AgCo2Te4 in Fd-3m was studied in r2SCAN, where its free-carrier plasma frequency equals 2.99 eV, its √⟨v_F²⟩ equals 4.95 ×10⁵ m/s and its product of electrical resistivity ρ and carrier mean free path λ equals 27.9 ×10⁻¹⁶ Ω m².

Within r2SCAN, Co1 Ge2 In3 Y3 in P-62m is found to have a principal component of the electric field gradient at the yttrium site of 1.29 ×10²¹ V/m², an EFG asymmetry (Y) of 0.46, a principal component of the electric field gradient at the cobalt site of 5.42 ×10²¹ V/m², an EFG asymmetry (Co) of 0.00, a magnitude of e²qQ/h at the Co site of 55.0 MHz and a highest nuclear quadrupole resonance frequency of cobalt of 11.8 MHz.

Within r2SCAN+rVV10 shifted to the HSE06 gap, C2H8ClNS in P21/c is found to have a n(0) of 1.67, an ion-clamped dielectric constant of 2.78, a n(589 nm) of 1.69, a static electronic birefringence of 0.062, a birefringence at 589 nm of 0.066 and an Abbe no. of 46.

Within r2SCAN, Sc2Mn3Co in Cmcm is found to have a principal component of the electric field gradient at the scandium site of 1.17 ×10²¹ V/m², an EFG asymmetry (Sc) of 0.65, a magnitude of e²qQ/h at the Sc site of 6.23 MHz, a highest nuclear quadrupole resonance frequency of scandium of 1.27 MHz, a principal component of the electric field gradient at the cobalt site of -2.88 ×10²¹ V/m² and an EFG asymmetry (Co) of 0.94.